Within SCAN, In$_{2}$GeS$_{5}$ in P1, #1 is found to have an electron effective mass m* of 0.31 m_e. Within rVV10, Nb2Re2S7Te in Pm is found to have a calculated band gap of 0.45 eV. C$_{18}$H$_{12}$Br$_{4}$ in P-1, #2 was studied in rev-vdW-DF2, where its volume per atom equals 12.8 A^3/atom. Au$_{2}$AsPO$_{8}$ in P-4, #81 was studied in HSE06 hybrid DFT, where its calculated minimum direct energy gap equals 3.602 eV. MgHgZnTe$_{3}$ in Imm2, #44 (shear strain of +5.4% between the [010] and [001] directions) was studied in MS-B86bl, where its electron effective mass m* equals 0.08 m_e. ordered Cs$_{0.5}$Rb$_{0.5}$LiTe in P4mm, #99 was studied in DFT (PBEsol), where its formation enthalpy equals -1.07 eV/atom. C6H9InF3NO in P21/c was studied in r2SCAN+D3(BJ), where its calculated band gap equals 4.08 eV. Within rVV10, CuSnO2 in C2/m (-4.5% biaxial strain in the (010) plane, other dimensions held) is found to have a net magnetic moment μ of 0.00 Bohr magnetons per atom. Within M06-SX, ordered CaIn$_{0.8}$Al$_{0.2}$ in P4/mmm, #123 is found to have a calculated band gap of 0.00 eV. Within DFT (PBEsol), ordered K$_{0.5}$Na$_{0.5}$TaO$_{3}$ in Amm2, #38 (biaxial ε$_{∥}$ = +1.5%, (100) plane) is found to have a volume per atom of 12.8 A^3/atom. Within HSE06 hybrid DFT, ordered TaPtS$_{3}$Te$_{0.5}$Se$_{0.5}$ in Cm, #8 is found to have a calculated band gap of 0.00 eV. ordered GaAsSe$_{1.5}$Te$_{1.5}$ in P2/m, #10 (uniaxial [010] strain of +1%) was studied in PET-MAD-S 1.6 (machine-learned potential), where its volume per atom equals 26.3 A^3/atom. Within MACE-MPA-0 (machine-learned potential), ReAu$_{3}$Cu in C2/c, #15 (biaxial ε$_{∥}$ = -2%, (100) plane) is found to have a volume per atom of 16.0 A^3/atom. MnRhPd6 in Fmmm was studied in MACE-MPA-0 (machine-learned potential) (remark: without LO-TO splitting), where its highest phonon wavenumber at q = 0 (without LO–TO splitting) equals 195 cm⁻¹. NaLi$_{2}$AcP$_{2}$ in P-3m1, #164 was studied in DFT (PBEsol), where its bulk modulus B equals 53 GPa. CaS$_{2}$ in C2/c, #15 was studied in TM (remark: doubtful), where its hole conductivity effective mass (directional harmonic mean) equals 1.018 m_e.